Computed values

Calculations on quadruple perovskite YMn3Al4O12 with derived from the RPA on the spins' coupling (on r2SCAN+U's orbitals) yield a RPA energy of the ferromagnetic state relative to the most stable antiparallel order of 12 meV per magnetic atom.
Calculations on orthorhombic Cr2SiO4 (chromous orthosilicate) (Fddd) (transition: Néel) with r2SCAN fit to orders, Monte Carlo (remark: from a doubtful fit) yield a T_N (fit to magnetic configurations) of 175 K.
Calculations on monoclinic KCuPO4·H2O (P2_1/c) with r2SCAN+U yield a volumetric mass density of 3.00 g/cm^3 and a formation energy ΔE_cp relative to the most competing phases of 40 meV atom⁻¹.
With r2SCAN, we obtain for the (0001) face of ilmenite sodium metabismuthate (R-3) an ionization potential of 6.05 eV.